Computed values

crystal & symmetry & case & theory & remark & result \\
\hline
wurtzite AlN & P6$_{3}$mc, No. 186 & $\mathrm{Re_{Al}}$, N↑ − N↓ equivalent to 5 μB at q = -1 and 4 μB at q = -2, higher-lying local minimum at q = -2 & DFT (r2SCAN) & such energies were too low in their lab check & E$_{opt}$ (vertical), electron photoionization to the conduction band from charge -2 1.23 eV; vertical PL energy, valence band hole captured by the defect at q = -2 3.68 eV \\
pristine copper (100) substrate & - & Cl atom (in Cl2HSi; bonded to Si, and to Cu of the surface) of reacted SiHCl3 (split into Cl2HSi (on Cu) and Cl (on Cu)), adsorbate coverage of 0.99 per nm² & r2SCAN on r2SCAN+rVV10 geometries & other products may be lower & ground-state partial charge on Cl from Bader analysis -0.70 e; Q$_{Bader}$ of Cl (final state, incl. core-hole charge) -0.08 e; screening electrons gained by the adsorbate with the core hole (Bader count, which overstates charge transfer) 0.62 \\
Ni$_{72}$Al$_{18}$O$_{10}$ (amorphous) & - & MQ model, ferromagnetic initialisation, without lattice vibrations, both spin channels conducting in parallel & r2SCAN + Kubo-Greenwood on PBEsol geometries & the same calculation in PBEsol missed its lab check on glasses; spin mixing could raise it; its elements have begun to separate, so it may depend on the cell's size; this functional tends to overestimate metals' moments; a learned potential made the glass & residual resistivity ρ$_{0}$ 95.4 uOhm cm \\
hexagonal La$_{2}$O$_{3}$ & P$\bar{3}$m1, No. 164 & $\mathrm{Cu_{La}}$, charge +1, spin 1/2, about C1 symmetry, nucleus: La with 7 O at 2.26 to 2.80 Å, 2.75 Å from the atom with the most spin & PBEsol on HSE06 geometries & a lower, rearranged state exists; the isotropic part lacks core polarization & ¹³⁹La Fermi contact hyperfine coupling -13.1 MHz; b(¹³⁹La) (A∥ = a$_{iso}$ + 2b) -1.18 MHz \\